Crystal, Case, Theory, Remark, Log10 of the reverse rate constant in s⁻¹ (250 °C)
a-HfO2 (6.7 OH/nm²), "reaction [C6H6O3P]* + HfCl4 → Cl* + [C6H6O3P]HfCl3* at a full inhibitor layer of phenylphosphonic acid (bound by PhPO3H2 + OH* → PC6H5O3* + H* + H2O; 3.3 per nm²), surface cell area 1.19 nm², p = 10 Pa", transition-state theory on ωB97M-V//r²SCAN+rVV10, "not checked against measurements; from a constrained structure, not a true saddle; in the adsorbed product the ligand only bridges to the surface; one patch of a glass that a learned potential made; the top may be a constrained point on the way into the layer; the top of the way in, as none of the reaction's own was located; with estimated vibrations", 4.6